DFT results

Mn on Hf's site in free-standing monolayer 1T-HfS2 | dielectric-dependent range-separated hybrid r2SCAN (remark: one charge is never the lowest in HSE06 (negative U); such values missed their lab check) | (+1/+2) CTL above the VBM 0.65 eV | (+1/+2) CTL below the CBM 2.41 eV | vacuum-referenced (+2/+1) charge transition level -6.85 eV
the gas-phase ion-pair formation e⁻ + Ta(NtBu)H2 → Ta(NtBu)H⁺ + H⁻ + e⁻ | B2GP-PLYP-D3(BJ)//ωB97X-D3(BJ) (remark: not checked against measurements) | 0 K thermochemical limit for the reaction 9.17 eV
rutile tin dioxide (P4_2/mnm), Mo on the Sn site, charge +2, atom: O with 1 Mo at 1.92 Å and 2 Sn at 2.17 to 2.18 Å, 1.9 Å from the defect | r²SCAN | ground-state q_Bader(O) -1.15 e | change in O Bader charge relative to the perfect crystal 0.14 e
2H-tungsten diselenide, Au on the W site | DD-RSH-CAM (remark: a charge may not be stable) | lowest stable net charge -2 e
bare Cr2O3(01-12), reaction Cr* + HCOOH(g) → Cr(HCOO)* + H* (on O) at a top Cr atom (originally bonded to 5 O), 1.32 nm² cell | r2SCAN+rVV10 (remark: not checked against measurements) | reaction energy of the ligand's uptake -2.68 eV
the gas-phase dissociative ionization e⁻ + SH(NMe2) → S(NMe2)⁺ + H + 2 e⁻ | ωB97M-V//ωB97X-D3(BJ) (remark: not checked against measurements) | 0 K thermochemical limit for the reaction 10.62 eV
polar orthorhombic (Pca21) HfO2 with Mg on 3.12% of the cation sites and compensating vacancies on 1.56% of the O sites, stress-free, one quasi-random Hf31MgO63 cell, single domain, axis 1 the long one and 3 along the polarization as counted from fluorite | r2SCAN+rVV10 (remark: not checked against measurements) | piezoelectric constant e33 -1.25 C/m² | piezoelectric constant e31 -1.43 C/m² | piezoelectric constant e32 -1.40 C/m² | piezoelectric constant e15 -0.23 C/m² | piezoelectric constant e24 0.61 C/m²
c-silicon, Fe interstitial defect, charge 0, spin 1, about Td symmetry, nucleus: Fe with 10 Si at 2.39 to 2.74 Å, part of the defect and with the most spin | PBEsol on HSE06 geometries | ∫(ρ↑ − ρ↓) dV over the atom's Voronoi cell 1.862 electrons
gaseous Zr(vinyl)4⁺, doublet, rearranged, cation of: tetravinylzirconium | ωB97X-D3(BJ) | distance between the closest pair of zirconium and carbon atoms 2.141 Å
gas-phase reaction BiEt2 → BiEt + Et | a collision-limit estimate on PBE0-D3(BJ) (remark: not checked against measurements) | upper limit of log10 k∞ (k∞ in s⁻¹) at 200 °C 2.9 | upper limit of log10 k∞ (k∞ in s⁻¹) at 300 °C 5.8 | upper limit of log10 k∞ (k∞ in s⁻¹) at 400 °C 7.8
low-density amorphous structure of InGaZnO4 at 4.75 grams per cubic centimetre, Ga atom (bonded to 4 O; 3.25 Å from the defect) at an O vacancy holding two H (charge +2; as one H on metal and a hydroxyl; the missing O was bonded to 2 In, 1 Ga and 1 Zn; nearest metals Zn at 2.0 Å, Ga at 2.1 Å, In at 2.6 Å, In at 2.7 Å and Ga at 3.3 Å) | HSE06 on r2SCAN geometries (remark: such values missed their lab check; a learned potential made the glass) | C_Q (e²qQ/h) of ⁷¹Ga -18.6 MHz
Si3N4(0001) (β phase, NH2: 6.0 nm⁻², NH: 6.0 nm⁻²), F atom (bonded to N of the surface) of reacted F2 (split into FH2N (with NH2 from the slab, with no bond to the surface) and F (on Si)), adsorbate coverage of 0.67 per nm² | PBEsol ΔSCF on r2SCAN+rVV10 geometries (remark: its lab check passed, but had no case like this; other products may be lower; less sure, as electrons probably drifted into a level that the hole pulls down) | F 1s XPS binding energy referred to the vacuum level of the surface before adsorption and calibrated to a single measured peak 690.44 eV
Ir (Fm-3m), step along [011] on the (100) surface, unreconstructed, one layer high, from the vicinal (7 -1 1) surface with terraces 9.5 Å wide | GGA-PBEsol (remark: the same calculation in r2SCAN+rVV10 missed its lab check) | ledge formation energy per edge repeat unit 207 meV | step line energy 76.2 meV/Å
wurtzite GaN co-doped with Ca (25% of cation sites) and Si (25% of cation sites), cell and ions relaxed to zero stress, single Ga24Ca12Si12N48 SQS cell | r²SCAN (remark: not checked against measurements) | static dielectric constant perpendicular to c at fixed strain 11.11 | κ33 (static, fixed strain) 12.01
bond-breaking step that turns adsorbed CHOH into adsorbed COH plus hydrogen adatom on Al/Ni-terminated NiAl(110) | optB88-vdW//rev-vdW-DF2 (remark: the same calculation in rev-vdW-DF2 missed its lab check) | forward activation barrier from the adsorbed reactant 0.90 eV
clean AlAs(110), band of the As-H stretch of AsH bonded to Al and C (one mode per cell) at the reacting site after the step AsH2C(CH3)3(g) → AsHC(CH3)3* + H* (at two bonded surface atoms (bare Al and bare As)), 1.4 nm² cell | GGA-PBEsol (remark: not checked against measurements; the product may have lower forms; rough, from few k-points) | infrared band strength per cell, summed over the two in-plane axes 85 km/mol